DFT results

When a nanosheet of Al3Ga5Te4Se2S2 is calculated with PBE+D3 (remark: doubtful), the electron affinity χ is 3.93 eV. As measured, GaAs (F-43m) has an electron affinity of 4.07 eV (300 K). When a (10-10)-oriented surface of wurtzite gallium arsenide (P63mc) (13.9 Å thin film) is calculated with PBE, the electron affinity χ is 3.85 eV.